crystal; symmetry; case; functional; remark; lowest eigenvalue of the saddle-point elastic dipole tensor relative to the orientation-averaged ground state (positive for lattice expansion) [eV]; second-largest eigenvalue of the migration dipole tensor P_sad − ⟨Pgs⟩, ground state averaged over its orientations, positive sign for dilation [eV]; largest eigenvalue of ΔPij = Pij(saddle) − ⟨Pij(ground state)⟩ averaged over orientations (positive for lattice expansion) [eV]
HfZrO4; Pc; Cu migration by the interstitial mechanism, an ordered alloy, path: the lowest for long-range travel along one line, charge +2; r2SCAN; "a rival form or path lies close; the supercell may bias an open shell's anisotropy; not checked against measurements"; -4.0; 1.2; 12.9
w-AlN; -; migration of the Co interstitial, path: the lowest for long-range travel within one plane, charge +1; HSE06; "the supercell may bias an open shell's anisotropy; not checked against measurements"; 2.2; 3.7; 18.4